## a-InGaZnO4 (cooling rate 3 K/ps), O atom (of a hydroxyl; neighbours In at 2.14 Å (which has 5 O), In at 2.25 Å (5 O); H at 0.979 Å; 0.98 Å from the defect) at interstitial H (charge +1; as a hydroxyl; nearest metals In at 2.6 Å, In at 2.6 Å, In at 2.6 Å, Zn at 2.7 Å and Zn at 3.0 Å), broadening of 1 eV, energy axis shifted so the ZnO peak matches experiment
r2SCAN with half a core hole results
remark: such values missed their lab check; a learned potential made the glass
oxygen K-edge photoabsorption onset (defined by σ reaching 0.25 Mb): 532.68 eV
center of gravity of the O K-edge absorption from 528 to 548 eV: 539.82 eV
O K-edge NEXAFS peak position (1st of 3): 534.0 eV
O K-edge XAS peak position (peak 2 of 3): 539.1 eV
O K-edge photoabsorption peak location (no. 3 of 3): 540.5 eV

## amorphous gallium zinc oxide with an atomic Ga:Zn ratio of 1:5, O atom (neighbours Ga at 1.82 Å (which has 4 O), Zn at 1.94 Å (4 O), Zn at 1.96 Å (4 O)), sample 7, generated by quenching, no defect introduced, smeared by 1 eV, energy axis anchored to the peak position measured for ZnO
LAK with a full core hole on r2SCAN geometries results
remark: such values missed their lab check; a learned potential made the glass
oxygen K-edge photoabsorption onset (defined by σ reaching 0.25 Mb): 532.05 eV
center of gravity of the O K-edge absorption from 528 to 548 eV: 538.48 eV
O K-edge NEXAFS peak position (1st of 3): 534.1 eV
O K-edge XAS peak position (peak 2 of 3): 536.6 eV
O K-edge photoabsorption peak location (no. 3 of 3): 546.0 eV

## amorphous indium gallium oxide with an atomic In:Ga ratio of 2:1, O atom (of a hydroxyl; neighbours Ga at 1.96 Å (which has 5 O), Ga at 2.28 Å (5 O), In at 2.28 Å (6 O); H at 0.990 Å; 0.99 Å from the defect) at interstitial H (charge +1; as a hydroxyl; nearest metals Ga at 2.4 Å, In at 2.6 Å, Ga at 2.7 Å, In at 2.7 Å and Ga at 2.8 Å), broadening of 1 eV, energy axis shifted so the ZnO peak matches experiment
r2SCAN with a full core hole results
remark: such values missed their lab check; a learned potential made the glass
oxygen K-edge photoabsorption onset (defined by σ reaching 0.25 Mb): 534.15 eV
center of gravity of the O K-edge absorption from 528 to 548 eV: 539.35 eV
O K-edge NEXAFS peak position (1st of 3): 535.8 eV
O K-edge XAS peak position (peak 2 of 3): 537.5 eV
O K-edge photoabsorption peak location (no. 3 of 3): 539.1 eV

## amorphous InGaZnO_x (In/Ga/Zn molar ratio 3/2/1), O atom (neighbours Ga at 1.85 Å (which has 4 O), In at 2.19 Å (6 O), In at 2.22 Å (4 O); 3.24 Å from the defect) at an O vacancy (charge 0; the missing O was bonded to 3 In and 1 Zn; nearest metals In at 1.9 Å, Zn at 1.9 Å, In at 2.1 Å, In at 3.2 Å and Zn at 3.5 Å), broadening of 1 eV, energy axis shifted so the ZnO peak matches experiment
r2SCAN with a full core hole results
remark: such values missed their lab check; a learned potential made the glass; it may ionize in a larger cell
oxygen K-edge photoabsorption onset (defined by σ reaching 0.25 Mb): 531.60 eV
center of gravity of the O K-edge absorption from 528 to 548 eV: 538.10 eV
O K-edge NEXAFS peak position (1st of 3): 533.7 eV
O K-edge XAS peak position (peak 2 of 3): 535.6 eV
O K-edge photoabsorption peak location (no. 3 of 3): 544.5 eV

## amorphous gallium zinc oxide with an atomic Ga:Zn ratio of 5:1, O atom (neighbours Ga at 1.80 Å (which has 4 O), Ga at 1.85 Å (5 O), Ga at 1.88 Å (5 O)), sample 4, generated by quenching, no defect introduced, smeared by 1 eV, energy axis anchored to the peak position measured for ZnO
LAK with a full core hole on r2SCAN geometries results
remark: such values missed their lab check; a learned potential made the glass
oxygen K-edge photoabsorption onset (defined by σ reaching 0.25 Mb): 532.96 eV
center of gravity of the O K-edge absorption from 528 to 548 eV: 539.57 eV
O K-edge NEXAFS peak position (1st of 3): 534.7 eV
O K-edge XAS peak position (peak 2 of 3): 538.1 eV
O K-edge photoabsorption peak location (no. 3 of 3): 540.9 eV

## amorphous In-Ga-Zn oxide (In:Ga:Zn = 1:2:1), O atom (neighbours Ga at 1.93 Å (which has 4 O), Ga at 1.93 Å (4 O), Zn at 1.99 Å (4 O), Zn at 2.20 Å (4 O); 2.36 Å from the defect) at an O vacancy (charge +2; the missing O was bonded to 1 In, 2 Ga and 1 Zn; nearest metals In at 2.2 Å, Ga at 2.3 Å, Ga at 2.3 Å, Zn at 2.4 Å and Ga at 3.2 Å), 1 eV broadening, energy scale calibrated to ZnO's measured peak
r2SCAN with a full core hole results
remark: such values missed their lab check; a learned potential made the glass; includes a lasting rearrangement of the glass
oxygen K-edge photoabsorption onset (defined by σ reaching 0.25 Mb): 533.23 eV
center of gravity of the O K-edge absorption from 528 to 548 eV: 538.35 eV
O K-edge NEXAFS peak position (1st of 2): 535.2 eV
O K-edge XAS peak position (peak 2 of 2): 546.6 eV

## amorphous indium zinc oxide with an atomic In:Zn ratio of 2:1, O atom (neighbours Zn at 1.97 Å (which has 4 O), In at 2.20 Å (5 O), In at 2.27 Å (7 O), In at 2.37 Å (6 O); 2.76 Å from the defect) at an O vacancy (charge +2; the missing O was bonded to 3 In; nearest metals In at 2.1 Å, In at 2.6 Å, In at 3.4 Å, In at 3.5 Å and In at 3.5 Å), broadening of 1 eV, energy axis shifted so the ZnO peak matches experiment
r2SCAN with a full core hole results
remark: such values missed their lab check; a learned potential made the glass
oxygen K-edge photoabsorption onset (defined by σ reaching 0.25 Mb): 531.38 eV
center of gravity of the O K-edge absorption from 528 to 548 eV: 537.93 eV
O K-edge NEXAFS peak position (1st of 2): 533.3 eV
O K-edge XAS peak position (peak 2 of 2): 537.4 eV

## amorphous indium gallium oxide with an atomic In:Ga ratio of 1:1, O atom (of a hydroxyl; neighbours Ga at 2.15 Å (which has 5 O), In at 2.16 Å (5 O), In at 2.35 Å (6 O); H at 0.979 Å; 0.98 Å from the defect) at interstitial H (charge +1; as a hydroxyl; nearest metals Ga at 2.5 Å, In at 2.6 Å, In at 2.9 Å, Ga at 3.1 Å and Ga at 3.2 Å), broadening of 1 eV, energy axis shifted so the ZnO peak matches experiment
LAK with a full core hole on r2SCAN geometries results
remark: such values missed their lab check; a learned potential made the glass
oxygen K-edge photoabsorption onset (defined by σ reaching 0.25 Mb): 533.56 eV
center of gravity of the O K-edge absorption from 528 to 548 eV: 539.10 eV
O K-edge NEXAFS peak position (1st of 2): 536.5 eV
O K-edge XAS peak position (peak 2 of 2): 539.7 eV

## amorphous InGaZnO_x (In/Ga/Zn molar ratio 4/1/1), O atom (of a hydroxyl; neighbours Ga at 1.93 Å (which has 5 O), In at 2.25 Å (6 O); H at 0.971 Å; 0.97 Å from the defect) at interstitial H (charge +1; as a hydroxyl; nearest metals Ga at 2.3 Å, Ga at 2.6 Å, In at 2.7 Å, Zn at 3.2 Å and In at 3.2 Å), broadening of 1 eV, energy axis shifted so the ZnO peak matches experiment
r2SCAN with a full core hole results
remark: such values missed their lab check; a learned potential made the glass
oxygen K-edge photoabsorption onset (defined by σ reaching 0.25 Mb): 533.87 eV
center of gravity of the O K-edge absorption from 528 to 548 eV: 539.58 eV
O K-edge NEXAFS peak position (1st of 3): 535.6 eV
O K-edge XAS peak position (peak 2 of 3): 540.0 eV
O K-edge photoabsorption peak location (no. 3 of 3): 542.1 eV

## amorphous indium zinc oxide with an atomic In:Zn ratio of 1:5, O atom (neighbours Zn at 1.91 Å (which has 4 O), Zn at 1.93 Å (4 O), In at 2.02 Å (5 O)), sample 6, generated by quenching, no defect introduced, smeared by 1 eV, energy axis anchored to the peak position measured for ZnO
LAK with a full core hole on r2SCAN geometries results
remark: such values missed their lab check; a learned potential made the glass
oxygen K-edge photoabsorption onset (defined by σ reaching 0.25 Mb): 531.30 eV
center of gravity of the O K-edge absorption from 528 to 548 eV: 538.73 eV
O K-edge NEXAFS peak position (1st of 4): 533.8 eV
O K-edge XAS peak position (peak 2 of 4): 537.4 eV
O K-edge photoabsorption peak location (no. 3 of 4): 539.2 eV
position of the 4th of 4 absorption peaks at the O K edge: 546.5 eV

## amorphous InGaZnO_x (In/Ga/Zn molar ratio 2/3/1), O atom (of a hydroxyl; neighbours In at 2.14 Å (which has 5 O), In at 2.37 Å (6 O), In at 2.43 Å (5 O); H at 0.986 Å; 0.99 Å from the defect) at interstitial H (charge +1; as a hydroxyl; nearest metals In at 2.5 Å, In at 2.6 Å, In at 2.8 Å, In at 2.9 Å and Ga at 3.1 Å), broadening of 1 eV, energy axis shifted so the ZnO peak matches experiment
LAK with a full core hole on r2SCAN geometries results
remark: such values missed their lab check; a learned potential made the glass
oxygen K-edge photoabsorption onset (defined by σ reaching 0.25 Mb): 533.31 eV
center of gravity of the O K-edge absorption from 528 to 548 eV: 538.87 eV
O K-edge NEXAFS peak position (1st of 2): 536.9 eV
O K-edge XAS peak position (peak 2 of 2): 540.8 eV

## amorphous In-Ga-Zn oxide (In:Ga:Zn = 4:2:3), O atom (neighbours In at 2.10 Å (which has 5 O), In at 2.15 Å (5 O), In at 2.21 Å (5 O), In at 2.52 Å (6 O); 2.56 Å from the defect) at an O vacancy (charge 0; the missing O was bonded to 3 In; nearest metals In at 1.5 Å, In at 2.1 Å, In at 2.5 Å, Zn at 2.8 Å and Zn at 3.3 Å), 1 eV broadening, energy scale calibrated to ZnO's measured peak
r2SCAN with half a core hole results
remark: such values missed their lab check; a learned potential made the glass
oxygen K-edge photoabsorption onset (defined by σ reaching 0.25 Mb): 530.46 eV
center of gravity of the O K-edge absorption from 528 to 548 eV: 538.42 eV
O K-edge NEXAFS peak position (1st of 4): 533.0 eV
O K-edge XAS peak position (peak 2 of 4): 536.8 eV
O K-edge photoabsorption peak location (no. 3 of 4): 540.1 eV
position of the 4th of 4 absorption peaks at the O K edge: 545.5 eV